Simulation summary

tetragonal HfCo2Si2 [I4/mmm] by RPBE (remark: not checked against measurements) → squared Drude plasma frequency (ħω_p)² along a 12.6 eV², c-axis Drude plasma energy squared 29.7 eV²
N on O's site in amorphous In-Ga oxide (In:Ga = 1:1), at an O site originally bonded to Ga at 1.84 Å, Ga at 1.84 Å, In at 2.18 Å, Fermi level at the conduction band minimum, against ½N2 and ½O2 by hybrid DFT (HSE06) (remark: a learned potential made the glass; not checked against measurements, and a related check on crystals missed; a single hole may be bound too weakly; one site in one model) → formation energy at charge 0 4.54 eV
aqueous-phase hydrolysis of the Zr-O linkage by H3O⁺ in the Zr(OH)3-OZr(OH)3 cluster representing ZrO2, 3 additional explicit water molecules, 1 M etchant, hydrolysis by LC-ωPBE-D3(BJ)/SMD//B3LYP-D4 (remark: this method missed its lab check; includes the metal's uptake of water; the metal may hold too few waters; forms with a further bridge, which can be much lower, were left out) → ΔG of the reactant complex vs. separated reactants (25 °C) -80.5 kJ mol⁻¹, Gibbs free energy of activation for Zr–O bond cleavage at 25 °C relative to the separated reactants -23.0 kJ mol⁻¹, relative free energy of the product complex (PC) at 25 °C, with the sum of the isolated reactants set to zero -69.1 kJ mol⁻¹
reaction Cu(Me-amd)* + O* → Cu* + CH3NC(CH3)(O)NCH3* on Cu(111), Me-amd: N,N'-dimethylacetamidinate by r²SCAN+rVV10//rev-vdW-DF2 (remark: this method puts whole depositions too far uphill) → energy of reaction with all species adsorbed separately 1.41 eV
gaseous IrF, name: iridium monofluoride by ωB97X-D3(BJ) → Ir–F interatomic distance 1.865 Å
WOCl4 + Si2H6 → WO(SiH3)Cl3 + SiH3Cl (silylation, gas phase) by ωB97X-D3(BJ) → first reactant's reacting W–Cl bond length 2.28 Å, W-Cl Mayer BO (reacting bond, reactant 1) 1.10, W Hirshfeld charge (first reactant) 0.69 e, Si-Si bond length (reacting bond, second reactant) 2.33 Å, Si-Si Mayer bond order (reacting bond, second reactant) 0.95, Hirshfeld partial charge on Si at the reaction site of the second reactant 0.2 e
CCN dissociation into CN and atomic C on the Al-terminated (001) surface of θ-CuAl2 by harmonic transition-state theory on r²SCAN+rVV10//rev-vdW-DF2 (remark: the same calculation in rev-vdW-DF2 missed its lab check on barriers; the surface itself rearranges) → log10 k_fwd (s⁻¹) at 200 °C -8.1, log10 k_fwd (s⁻¹) at 300 °C -4.4, log10 k_fwd (s⁻¹) at 400 °C -1.7
InCl3⁻/InCl3(py) DEA channel (gas phase, intact pyridine as the neutral fragment), py: pyridine by r²SCAN-D4//ωB97X-D3(BJ) (remark: not checked against measurements) → thermochemical threshold E_th(0 K) -1.11 eV
bare Co(0001) slab, reaction [C4H7O]* + HfCl4 → Cl* + [C4H7O]HfCl3* at a full inhibitor layer of butanal (bound by butanal → C4H7O* + ½ H2; 6.1 per nm²), less one molecule per cell,, 1.47 nm² supercell by optB88-vdW//r²SCAN+rVV10 (remark: not checked against measurements; the reference layer relaxed to a lower form; the top may be a constrained point on the way into the layer) → transition-state energy referenced to the reactants at infinite separation 0.47 eV
bare Mo(110), ordered monolayer of the phosphonic acid C12H27O3P (R-PO(OH)2 → RPO3H* + ½ H2, R = dodecyl) by BEEF-vdW on rev-vdW-DF2 geometries (remark: not checked against measurements; a small difference, which magnifies errors) → reaction energy per additional molecule as coverage goes from 3.58 to 4.09 nm⁻² (negative if favourable) -3.6 eV, reaction energy per additional molecule as coverage goes from 4.09 to 4.77 nm⁻² (negative if favourable) -3.6 eV
rock-salt MgO, substitutional Re impurity at the Mg site (Re_{Mg}) by DFT (r2SCAN) (remark: the spin is unsure) → m_loc(Re), q = +4, PAW-sphere projection 0.79 μB, m_loc(Re), q = +3, PAW-sphere projection 1.61 μB, m_loc(Re), q = +2, PAW-sphere projection 2.46 μB, m_loc(Re), q = +1, PAW-sphere projection 1.68 μB, m_loc(Re), q = 0, PAW-sphere projection 0.84 μB
amorphous Si3N4, surface groups: 4.3 NH2/nm² + 4.3 NH/nm², trichloro(cyclopentadienyl)hafnium adsorbed on a full inhibitor layer of acetic acid (bound by AcOH + NH2* → C2H3O2* + NH3; 4.3 per nm²), 1.16 nm² supercell by r²SCAN+rVV10 (remark: not checked against measurements; one patch of a glass that a learned potential made; the slab has a lower form) → adsorption energy for molecular (undissociated) adsorption, negative if favorable -1.01 eV
gas-phase dissociation InH2(SiMe3) → InH2 + SiMe3 by ωB97M-V//ωB97X-D3(BJ) (remark: not checked against measurements) → 0 K bond dissociation energy 2.73 eV
interstitial N at the coincidence interface of B20 CoSi(001) with bcc Ta(110), 1 solute per 1.15 nm², 6:15 surface unit cell match, twist angle 1°, Ta strain 2.7% and -3.2% by DFT (r2SCAN) (remark: not checked against measurements; an idealized interface, with no sites tried inside the Ta; the host has moments that may be an artifact; the interface was relaxed in a higher electronic state) → ΔE_seg for the preferred segregation site, vs an interstitial site in bulk CoSi (<0 = bound) -5.22 eV
cubic NiSi2 [Fm-3m], Ge randomly substituted for Si, c = 2.9/100 per lattice site, or 4% relative to Si sites only by DFT-PBEsol → crystallographic density D_x 4.99 g cm⁻³, relative volume difference from the pristine crystal with the same number of sites (uncertain by 0.5 percentage points or more) 0.8 %
freestanding (112)-oriented tetragonal HfO2 (P42/nmc) thin film with a thickness of 8 cation layers, indices based on a 3.6 × 3.6 × 5.2 Å unit cell, -3% in-plane biaxial strain, no adsorbates by r²SCAN+rVV10 (remark: not checked against measurements; it may have no barrier to the lower form; only metastable) → surface stress f_xx (x along the 4.89 Å cell edge, tensile > 0) -1.67 N/m, surface stress ⊥ 4.89 Å cell edge (+ tensile, − compressive) 10.67 N/m, magnitude of the surface shear stress along the 4.89 Å cell edge 0.28 N/m
CHOH* dissociation into CH* and OH* on the N/Ti-terminated TiN(100) surface by rev-vdW-DF2 (remark: not checked against measurements) → energy of reaction with all species adsorbed separately -0.61 eV
the reaction Ta(CH3O)3N* → Ta(CH3O)2N* + CH3O* on N-terminated ε-TaN(10-11) by optB88-vdW//rev-vdW-DF2 (remark: this method puts whole depositions too far uphill) → energy of reaction with all species adsorbed separately -0.76 eV
Cl* + NH3* → HCl* + NH2* on Al-terminated Al3Ti(110) by RPBE//rev-vdW-DF2 (remark: a lower minimum lies just before the saddle) → E_a relative to separately adsorbed reactants 1.41 eV
gas-phase formation of TiHCl3 and AlH2(CH3) from Ti(CH3)Cl3 and AlH3 via ligand exchange by PW6B95-D3(BJ)//ωB97X-D3(BJ) (remark: not checked against measurements) → 298 K reaction enthalpy 17.2 kJ mol⁻¹
cubic CoSi2 [Fm-3m], Ni in an interstitial position (Ni_{i}) by RPBE + defect scattering theory (remark: not checked against measurements) → dilute-limit defect resistivity per at.% 6.41 μΩ cm per at.%
α-quartz SiO2 [P3221], substitutional As impurity at the O site (As_{O}), total spin moment of 1 μB in the +2 charge state and 0 μB in the +1 charge state, with a metastable structure in the +2 charge state by hybrid DFT (HSE06) (remark: the spin is unsure; a lower state was found; such energies were too low in their lab check) → vertical emission energy for radiative capture of an electron by the defect in charge state +2 5.16 eV, vertical photoionization energy for hole emission from charge state +2 2.67 eV
gas-phase Ge(NH2)3⁺ production via e⁻ + Ge(NH2)4 → Ge(NH2)3⁺ + NH2 + 2e⁻ by B2GP-PLYP-D3(BJ)//ωB97X-D3(BJ) (remark: not checked against measurements) → thermochemical threshold E_th(0 K) 9.77 eV
Sb substituting for one Rh atom at a depth of 2.2 Å in Rh(111) by rev-vdW-DF2 (remark: this method missed its lab check on pure metals) → Sb-on-Rh defect formation energy E_f (chemical potentials: gas-phase SbH3 − 3/2 H2 for Sb, elemental solid for Rh) -1.91 eV, energy of the impurity at this site relative to the same kind of site 4.3 Å deep (negative means more stable here) -0.22 eV